Simulation summary

r2SCAN run on La2Pt5Ga3 (space group Ibam) finished: ΔEf = -1.04 eV atom⁻¹
r2SCAN run on Sr2GaSbS5 (space group Cmc21) finished: mean Bader charge on strontium atoms = 1.56 e, mean Bader charge on gallium atoms = 1.27 e, mean Bader charge on antimony atoms = 1.28 e, mean Bader charge on sulfur atoms = -1.13 e
r2SCAN+rVV10 shifted to the HSE06 gap run on Cs3Ce2DyS6 (space group C2/m) finished: long-wavelength refractive index = 2.02, high-frequency relative permittivity = 4.07, refractive index n (λ = 589 nm) = 2.07, long-wavelength refractive-index anisotropy = 0.062, birefringence Δn at 589 nm = 0.073, Abbe coefficient = 23
r2SCAN+rVV10 run on CsPd2Cl8 (space group P2/m) finished: ε2 at 3 eV excluding the intraband (Drude) term = 1.5, ε2 at 5 eV excluding the intraband (Drude) term = 2.2
r2SCAN+rVV10 run on CsGdCdTe3 (space group Cmcm) finished: VB1–VB2 splitting in the spin channel of the VBM = 0.04 eV
r2SCAN run on Cu2IrS4 (space group Imma) finished: mean Bader charge on copper atoms = 0.69 e, mean Bader charge on iridium atoms = 0.70 e, mean Bader charge on sulfur atoms = -0.52 e
r2SCAN run on La2MgNi4Ga3 (space group P-4m2) finished: reflectance (λ = 450 nm) = 53 %, reflectance (λ = 550 nm) = 58 %, reflectance (λ = 633 nm) = 65 %, reflectance (λ = 650 nm) = 65 %
r2SCAN run on SrCa5Mg3 (space group P63/mcm) finished: minimum calcium–magnesium bond distance d_min = 3.34 Å, NN Ca–Ca separation = 3.64 Å, NN Sr–Sr separation = 3.64 Å